First-principles data

The etch step (*Si)SiF3 + HF(g) → *SiH + SiF4(g) (HF breaking the last Si-Si back bond; once the site has reacted with 2 HF) on Si(100)-(2×1) passivated with one H per dimer atom (two per dimer) (1.18 nm² cell) was studied in rev-vdW-DF2//r²SCAN+rVV10 (remark: not checked against measurements), where its adsorption energy of the unreacted molecule (negative = exothermic) equals -0.21 eV, its ΔE (separated reactants → separated products) equals -1.37 eV, its reaction energy to the adsorbed products, referenced to the separated reactants, excluding desorption equals -1.60 eV and its energy change on desorption of the gaseous product equals 0.23 eV.
Within HSE06-D3(BJ)//r²SCAN+rVV10 with a ωB97M-V cluster correction, the reaction O-SiH2I* + H → O-SiH2* + HI (ligand's removal by a hydrogen atom; following O-H* + SiH2I2 → O-SiH2I* + HI; the grafted Si is bonded to one O of the surface) on α-cristobalite SiO₂(101) slab with 4.9 single Si–OH groups per square nanometer of surface (1.63 nm² cell) (remark: not checked against measurements; no other adsorption site was searched) is found to have an energy of adsorption of the unreacted species (exothermic taken as negative) of 0.12 eV.
The reaction SbH3(g) → SbH2* + H* (dissociative adsorption) at the two atoms of one dimer (bare Ge and bare Ge) on otherwise H-covered Si(001)-2×1 (2.36 nm² cell) was studied in HSE06-D3(BJ)//r²SCAN+rVV10 with a CCSD(T) cluster correction (remark: not checked against measurements), where its precursor-state adsorption energy before reaction (negative = bound) equals -0.83 eV and its reaction energy with the separated reactants as the zero of energy, to the product equals -2.33 eV.
Within rev-vdW-DF2//r²SCAN+rVV10, the reaction SiCl4(g) → SiCl3* + Cl* (dissociative adsorption) at two bonded surface atoms (bare Ge and bare Ge) on H/Ge(110) surface, H-covered everywhere but the reaction site (1.36 nm² cell) (remark: not checked against measurements) is found to have a precursor-state adsorption energy before reaction (negative = bound) of -0.33 eV and a reaction energy with the separated reactants as the zero of energy, to the product of -1.19 eV.
Within r²SCAN+rVV10, the etch step NF3(g) → F (on 2 Hf) + NF2 (on 1 Hf) (NF3 breaking its N-F bond) on unmodified (001) face of monoclinic-phase HfO₂ (1.06 nm² cell) (remark: not checked against measurements; the surface is metastable, as it has a lower form) is found to have an adsorption energy of the unreacted molecule (negative = exothermic) of -0.51 eV and a reaction energy with the separated reactants as the zero of energy of -1.45 eV.
The reaction H2(g) + CH3* → H* + CH4(g) (exchange with a surface group; the molecule's H atom bonds to the surface group's C atom, and the rest of the molecule stays on the surface) at a surface Ga atom at the trench's edge on otherwise clean GaAs(001)-β2(2×4) surface (a neighbouring As bears H, 2.55 nm² cell) was studied in HSE06-D3(BJ)//r²SCAN+rVV10 (remark: not checked against measurements), where its precursor-state adsorption energy before reaction (negative = bound) equals -0.12 eV, its energy of the separated products relative to the separated reactants equals -0.27 eV, its reaction energy to the adsorbed product state, referenced to the separated reactants, before desorption equals -0.53 eV and its ΔE_des of the gaseous product equals 0.26 eV.